MnCuO3 in #2 | DFT-HSE06 | E_f: -1.26 eV per atom
InF (indium monofluoride) in #129 | r2SCAN+U | E_f: -1.87 eV per atom
Ti3CaO5 in #63 | DFT-r2SCAN | E_f: -3.07 eV per atom
LiVO3 (lithium metavanadate) in #146 | r2SCAN+rVV10 | E_f: -2.48 eV per atom
ReTaB in #51 | DFT-PBE | E_f: -0.57 eV per atom
Y2Se3 (yttrium(III) selenide) in #12 | DFT-HSE06 | E_f: -2.15 eV per atom
In2MgNa2S5 in #160 | DFT-r2SCAN | E_f: -1.19 eV per atom
ZrOS (zirconium oxysulfide) in #156 | r2SCAN+rVV10 | E_f: -2.62 eV per atom
PtYGe in #38 | DFT-r2SCAN | E_f: -1.15 eV per atom
TaPaO5 in #51 | DFT-r2SCAN | E_f: -3.45 eV per atom
LaCrSb3 (lanthanum chromium triantimonide) in #57 | DFT-PBE | E_f: -0.50 eV per atom
KAlW2O8 (potassium aluminum tungstate) in #164 | DFT-PBE | E_f: -2.39 eV per atom
AlLa3O in #221 | DFT-PBEsol | E_f: -1.37 eV per atom
Ni2PtO4 in Cmmm | r2SCAN+U | E_f: -0.99 eV per atom
BaLaFe3O7 in Cmm2 | r2SCAN+U | E_f: -2.41 eV per atom
Sr2MgTeO6 in I4/m | DFT-r2SCAN | E_f: -2.55 eV per atom
CuYGe in #186 | DFT-PBE | E_f: -0.71 eV per atom
CsNiWBr6 in F-43m | r2SCAN+rVV10 | E_f: -0.69 eV per atom
NiTa2O6 (nickel tantalate) in #71 | DFT-PBE | E_f: -2.29 eV per atom
MoMgRa2O6 in #186 | r2SCAN+rVV10 | E_f: -2.84 eV per atom
BaSe7O15 in Pm | r2SCAN+rVV10 | E_f: -1.01 eV per atom
CrPuH8 in #126 | DFT-r2SCAN | E_f: -0.10 eV per atom
MgTiO3 (magnesium titanate) in #146, non-spin-polarized | r2SCAN+U | E_f: -3.18 eV per atom; vs expt.: MgTiO3 (geikielite, rhombohedral, R-3): formation enthalpy = -1573 kJ/mol (298 K)
Ta5BAs3 in #193 | DFT-PBE | E_f: -0.36 eV per atom